Calculated properties

At the SevenNet-0 (machine-learned potential) level, monoclinic ordered Zr0.5Ti0.5SeTe (No. 6) (remark: doubtful: it includes the strain energy of another functional's geometry) shows a ΔEf of -1.01 eV/atom. According to rev-vdW-DF2, monoclinic ReWMo2P4I4 (No. 6) has a ΔEf of -0.05 eV/atom. According to PET-MAD-S 1.6 (machine-learned potential), Y3CdGaS7 (P63) has a ΔEf of -1.80 eV/atom. According to PET-OMAD-S (machine-learned potential), trigonal ordered Sn0.5Si0.5Pb (No. 156) has a ΔEf of 0.33 eV/atom.